First-principles data

| formula | space group | theory | magnetic moment [μB per atom] |
|---|---|---|---|
| orthorhombic SrLa3Co3C3 | Pmmm | r2SCAN | 0.0 |
| Pb2PtI6 | P21/c | r²SCAN+rVV10 | 0.0 |
| hexagonal TaB2 | P-6m2 | r2SCAN | 0.1 |
| hexagonal TaRhSn | P63mc | r2SCAN | 0.0 |